BaLa2ZrO6 (space group P21/c) by DFT-PBEsol (remark: doubtful) -> hole effective mass (harmonic mean over directions) 2.953 m_0